Simulation summary

L11 PtPd (space group R3̄m); hybrid DFT (HSE06) (remark: without LO-TO splitting); highest zone-center phonon frequency: 215 cm⁻¹
Zr2As (space group I4/mmm), -1% uniaxial strain along [001]; hybrid DFT (HSE06) (remark: without LO-TO splitting); highest zone-center phonon frequency: 290 cm⁻¹
Cd₄SSe₂Te (space group P4̄m2); DFT (r2SCAN) (remark: without LO-TO splitting); highest zone-center phonon frequency: 248 cm⁻¹
W₅Mo₃ (space group P4̄m2); EAM (force field) (remark: without LO-TO splitting); highest zone-center phonon frequency: 315 cm⁻¹